MgO (Fm-3m), F on O's site next to interstitial H, charge +1, spin 1/2, about C3v symmetry, nucleus: Mg with 1 H at 1.90 Å and 5 O at 1.99 to 2.16 Å, 1.9 Å from the atom with the most spin, mean of 3 alike by PBEsol on HSE06 geometries (remark: this charge is never the stable one; the isotropic part lacks core polarization) => ²⁵Mg isotropic hyperfine coupling constant -2.13 MHz, axial component b of the ²⁵Mg hyperfine tensor (A_∥ = A_iso + 2b) -0.85 MHz